Computed values

V$_8$Ta$_3$Ti (P3m1) | r²SCAN | R(450 nm): 62 % | R(550 nm): 63 % | R(633 nm): 62 % | R(650 nm): 62 %